Computed values

MACE-MPA-0+D3(BJ) (machine-learned potential) run on Ge3N4 (I-43d), neutral N vacancy, 28-atom cell, Ge-rich finished: ΔE_f = 1.69 eV
MACE-MPA-0 (machine-learned potential) run on Mg4SnSi3N8 (P-4), neutral Mg vacancy (site 3 of 3), 32-atom cell, from the pure elements finished: ΔE_f = 5.12 eV
DFT (PBE) run on monoclinic CdAg4SrO4 (C2), neutral silver-site vacancy (VAg) (site 1 of 2), 30-atom host supercell, chemical potentials taken from the elemental phases finished: ΔE_f = 1.14 eV
DFT (PBEsol) run on Sc2PBr3 (P4/mmm), neutral P-on-Br antisite (2-fold site), 24-atom cell, from the pure elements (remark: doubtful: it includes the strain energy of another functional's geometry) finished: ΔE_f = 3.19 eV
PET-OMat-S (machine-learned potential) run on orthorhombic ScGdSi2 (Amm2), neutral silicon-site vacancy (VSi) (site 2 of 2), 28-atom host supercell, chemical potentials taken from the elemental phases finished: ΔE_f = 2.27 eV
DFT (PBE) run on GeSi2C2Sn (P3m1), neutral C vacancy (next to 4 Si), 24-atom cell, from the pure elements finished: ΔE_f = -0.77 eV
DFT (PBEsol) run on cubic Rh2MnO4 (Fd-3m), neutral manganese-site vacancy (VMn), 28-atom host supercell, chemical potentials taken from the elemental phases finished: ΔE_f = 2.10 eV
revPBE+D3(BJ) run on LiAlS2 (P3m1), neutral S-on-Li antisite, 36-atom cell, from the pure elements (remark: doubtful: it includes the strain energy of another functional's geometry) finished: ΔE_f = 4.67 eV
DFT (PBE) run on HfTiZr2O8 (P-42m), neutral Zr vacancy, 24-atom cell, from the pure elements finished: ΔE_f = 16.31 eV
DFT (PBE) run on monoclinic MoSi3C4 (Cm), neutral carbon-on-silicon antisite defect (CSi) (site 5 of 6), 32-atom host supercell, chemical potentials taken from the elemental phases finished: ΔE_f = 4.23 eV
MACE-MPA-0 (machine-learned potential) run on hexagonal Ba2H3NO6 (P-62m), neutral hydrogen-site vacancy (VH), 24-atom host supercell, chemical potentials taken from the elemental phases finished: ΔE_f = 2.83 eV
MACE-MPA-0 (machine-learned potential) run on monoclinic ordered Ga0.125Al0.875N (Cm), neutral nitrogen-site vacancy (VN) (site 8 of 8), 32-atom host supercell, chemical potentials taken from the elemental phases finished: ΔE_f = 5.33 eV
WC run on bcc elemental rubidium, neutral single vacancy (VRb), 32-atom host supercell, chemical potentials taken from the elemental phases (remark: doubtful: it includes the strain energy of another functional's geometry) finished: ΔE_f = 0.75 eV; vs observed: Rb (Im-3m): vacancy formation energy = 0.27 eV
AM05 run on monoclinic NiPt2CoSi4 (Pm), neutral cobalt-on-platinum antisite defect (CoPt) (next to 2 Co, 2 Pt and 6 Si), 32-atom host supercell, chemical potentials taken from the elemental phases (remark: doubtful: it includes the strain energy of another functional's geometry) finished: ΔE_f = 0.49 eV
DFT (PBEsol) run on NiSe2 (Pa-3), neutral Ni-on-Se antisite, 24-atom cell, Ni-rich finished: ΔE_f = 1.14 eV
DFT (PBEsol) run on WMoO6 (Pc), neutral W interstitial, 32-atom cell, from the pure elements finished: ΔE_f = -0.77 eV